DFT results

wurtzite AlN, Os dopant on an Al site, Q = +2, S = 1/2, point group ~Cs by PBEsol on HSE06 geometries => sum of Al atomic spin populations 0.08 electrons, sum of N atomic spin populations 0.34 electrons, sum of Os atomic spin populations 0.58 electrons
theta-Al2O3, F dopant on an O site paired with a Mg dopant on an Al site, q = -1, S = 1/2, O site (3 Al neighbors, d_avg = 1.83 Å) and Al site (6 O neighbors, d_avg = 1.93 Å), point group ~C1 by DD-PBE0 on HSE06 geometries (remark: this charge is never the stable one) => sum of Al atomic spin populations 0.55 electrons, sum of F atomic spin populations 0.09 electrons, sum of Mg atomic spin populations 0.02 electrons, sum of O atomic spin populations 0.34 electrons